Calculated properties

triclinic Al₄B₂N₂As₃P [P1], at p = 15 GPa by evGW0@r²SCAN (remark: doubtful) → computed direct gap E_g,dir 0.783 eV, median of the optical transition energies 6.141 eV
tetragonal Cu₆AlGe [P4/mmm] by HSE06 hybrid DFT → E_form -0.1 eV atom⁻¹
Al3S4 [P-43m] by HISS → average DOS within approximately ±0.2 eV of the Fermi level 0.267 states/eV per atom
orthorhombic Cu₄In₃Bi [Pmm2] by HSE12 → computed E_g 0.0 eV
MoWCo4Ni2 [Cmmm] by r2SCAN meta-GGA → unit-cell parameter a 5.103 Å, lattice parameter b 6.996 Å, unit-cell parameter c 5.104 Å, crystal density 11.54 g/cm3, mean nearest-neighbour distance 2.513 Å, smallest first-neighbour distance of molybdenum 2.512 Å
tetragonal Nb₂Rh₂TlSb [I4̄2d] by PET-OMAD-S (machine-learned potential) (remark: without LO-TO splitting) → highest phonon wavenumber at q = 0 (without LO–TO splitting) 237 1/cm
orthorhombic Ni₂InBi₃ [Amm2] by SOGGA (remark: doubtful: it includes the strain energy of another functional's geometry) → E_form 0.1 eV atom⁻¹
tetragonal ordered GaP₀.₇₅Sb₀.₂₅ [I4̄2m] by r2SCAN meta-GGA → volume 22 Å³ per atom
PbCdSe2 [P63mc], -4.5% uniaxial strain along [11-20], other dimensions held by DFT (PBEsol) → hole eff. mass (directional harmonic avg.) 0.991 m0, strain energy E_s 10.70 meV atom⁻¹, uniaxial stress (tension positive) -2.452 GPa
ZrMo2S8 [P-3m1] by PET-OMAD-S+D3(BJ) (machine-learned potential) (remark: doubtful: the cell is unstable against strain in DFT) → Hill-averaged shear modulus G_H 10.21 GPa, modulus of elasticity (Hill average) 27.79 GPa, elastic stiffness constant C11 64.22 GPa, elastic stiffness constant C12 52.66 GPa, elastic stiffness constant C13 20.03 GPa, elastic stiffness constant C33 30.24 GPa
WCrNi [Imma] by DFT (PBEsol) → volume 12 Å³ per atom
monoclinic ordered Ga₀.₈Al₀.₂Sb [Cm], +1.5% [0001] uniaxial strain by DFT (PBEsol) (remark: doubtful: it relaxed to a cell whose proportions differ from the given one's by over 8%) → strain energy E_s 1.788 meV atom⁻¹, uniaxial stress (tension positive) 1.393 GPa
SnPt2MoS8 [P2/m] by rev-vdW-DF2 → computed E_g 0.0 eV
tetragonal K₂BaPtO₄ [I4̄m2], -2% (001) biaxial strain by DFT (PBEsol) → R at 589 nm 18.80 %, optical constant n at 589 nm 1.438, extinction coefficient k at 589 nm 1.068, optical constant n at 193 nm 2.249, extinction coefficient k at 193 nm 0.998
monoclinic ordered Hf₀.₅Ti₀.₅Se₂ [C2/c] by rVV10 → ΔE relative to the C2/m configuration -1.272 meV atom⁻¹
monoclinic LaRuSnSi [P2₁/m] by r2SCAN meta-GGA → θ_D from the mean sound velocity 322.8 K
Be2SSe [I-42d], -3% biaxial strain in the (100) plane by TASK → computed E_g 3.6 eV
FeRu3 [I4/mmm] by DFT-LDA (remark: not the ground state) → net spin moment 0.2 μB per atom
monoclinic ordered Ga₀.₄Al₀.₆As₀.₂Sb₀.₈ [Cm], -2% [010] uniaxial strain by DFT (PBEsol) → CBM effective mass 0.06 m0
trigonal Li₂CdSTe [P3m1], +4.5% (0001) biaxial strain by DD-RSH-CAM → computed E_g 2.7 eV
rhombohedral ordered Cd₀.₈₇₅Mg₀.₁₂₅S₀.₈₇₅Se₀.₁₂₅ [R3m] by DFT (PBEsol) → volume 25 Å³ per atom
orthorhombic TaV₂Cr₄Mo [Pmmm] by DFT (PBEsol) → θ_D from the mean sound velocity 429.9 K
rhombohedral CrInF₆ [R3̄] by RS-DDH → maximum atom-resolved spin moment 2.859 μB
cubic Y₃AlN [Pm3̄m] by HSE06 hybrid DFT → computed E_g 0.0 eV